Calculations on a surface In atom (bonded to 5 O, and to O of the adsorbate; 1.4 Å below the adsorbate-free surface's top heavy atom) beside reacted acetylacetone (enol) (split into C5H7O2 (on In) and H (on O)) on hydroxylated bixbyite In$_{2}$O$_{3}$(111) surface with 3.4 bridging OH groups per nm² (surface coverage 0.56 nm⁻²) with r²SCAN on r²SCAN+rVV10 geometries (remark: other products may be lower) yield a ground-state partial charge on In from Bader analysis of 1.95 e and a final-state partial charge on In from Bader analysis, including the charge of the core hole of 2.40 e.
With DFT (r2SCAN), we obtain for an Ir$_\text{In}$ center in InP (charge +2, atom: In with 4 P at 2.54 to 2.66 Å, 4.1 Å from the defect) a ground-state q$_{Bader}$(In) of 0.81 e and a Bader charge difference Δq of In (defective minus pristine crystal) of -0.01 e.
Calculations on an In atom (in C2H6In; bonded to 2 C, and to 2 F of the surface) of reacted InMe3 (split into C2H6In (on Al and F) and CH3 (on Al)) on AlN (0001) face with adsorbed fluorine (F/top-layer Al atomic ratio = 0.75) (surface coverage 1.00 nm⁻²) with r²SCAN on r²SCAN+rVV10 geometries (remark: the slab has an unscreened polarization field; other products may be lower) yield a ground-state partial charge on In from Bader analysis of 1.45 e, a final-state partial charge on In from Bader analysis, including the charge of the core hole of 1.87 e and a core-hole-induced increase in the adsorbate's Bader electron count (overestimates CT) of 0.18.